First-principles data

| Compound | Space group | Functional | Remark | N K-edge first-peak energy with a full core hole [eV] | Position of the first maximum in the first derivative of the full-core-hole N K-edge XAS spectrum [eV] | Photon energy of the most intense N 1s NEXAFS resonance with a full core hole [eV] |
|---|---|---|---|---|---|---|
| Cs2N2Cl | C2/m, no. 12 | r2SCAN, with a whole hole | may be 1 to 2 eV off in a magnet with no gap | 399.3 | 398.9 | 399.3 |